Simulation summary

SnNbO3F (P2_1/c, no. 14), gap: HSE06, wavelength: 589, thickness: 500 / an independent-particle absorption spectrum (r²SCAN, shifted to HSE06's gap) / theoretical absorption onset offset E_onset − Eg 0.19 eV / n at 589 nm 2.33 / birefringence (λ = 589 nm) 0.176
orthorhombic perovskite LaVO3, gap: own, wavelength: 589, thickness: 500 / r²SCAN+U / theoretical absorption onset offset E_onset − Eg 0.08 eV / theoretical Kane energy EP of the lowest direct interband transition 0.02 eV / n at 589 nm 2.07 / birefringence (λ = 589 nm) 0.651
Tl2Ge2S5 (C2/c, no. 15), gap: HSE06, wavelength: 589, thickness: 500 / an independent-particle absorption spectrum (r²SCAN, shifted to HSE06's gap) / theoretical absorption onset offset E_onset − Eg 0.20 eV / n at 589 nm 2.56 / birefringence (λ = 589 nm) 0.007
CsScGeSe4 (I-4, no. 82), gap: G0W0, wavelength: 589, thickness: 500 / an independent-particle absorption spectrum (r²SCAN, shifted to G0W0's gap) / theoretical absorption onset offset E_onset − Eg 0.17 eV / n at 589 nm 2.21 / birefringence (λ = 589 nm) 0.134